First-principles data

Crystal; Space group; Case; Functional; Result; experimental value
orthorhombic ordered Cd₀.₂Hg₀.₈S₀.₂Te₀.₈; Imm2; -; PET-MAD-S 1.6 (machine-learned potential); "shear modulus (VRH average) 12.85 GPa; isotropic Young's modulus in the Voigt–Reuss–Hill (VRH) scheme 34.94 GPa; VRH Poisson's ratio 0.360; polycrystalline longitudinal sound velocity 2.843 km/s; isotropic aggregate VS 1.331 km/s; elastic Debye temperature θD 138.6 K"; -
rhombohedral silicon phosphide (SiP); R3m; -; r2SCAN+D3(BJ); heat of formation -0.2 eV/atom; SiP (Cmc21): formation enthalpy = -15 kcal/mol
trigonal ordered ZnS₀.₂₅Se₀.₇₅; P3m1; -; optB86b-vdW; volume per atom 22 A^3/atom; -
Zr2PdSb3; P-4m2; -; MS-PBEl; volume per atom 22 A^3/atom; -
tetragonal zinc titanium nitride (ZnTiN₂); I4̄2d; biaxial ε∥ = +4.5%, (001) plane; r²SCAN; "E_strain 23.58 meV atom⁻¹; average in-plane normal stress (+ tensile, − compressive) 6.736 GPa"; -
rhombohedral Mg₄RhPd₂Au; R3̄m; -2% [0001] uniaxial strain; HISS+SOC; volume per atom 16 A^3/atom; -
rhombohedral Li₂AgInCl₆; R3; -; r²SCAN; hole effective mass mh* harmonically averaged over directions 2.456 m_e; -
YNbN2; P63/mmc; +1.5% biaxial strain in the (0001) plane; HISS; calculated band gap 0.7 eV; -